Calculated properties

We ran PBEsol on antifluorite disodium sulfide and found that its heat of formation is -1.1 eV per atom. Measurements on Na2S (Fm-3m) find a formation enthalpy of -364.8 kJ/mol (298 K).

We ran PET-OMat-S (machine-learned potential) on BiCuTe2 (#160) and found that its heat of formation is 0.0 eV per atom. In the lab, BiCuTe2 (phase not stated) shows a formation enthalpy of -61.3 kJ/mol (298 K, EMF).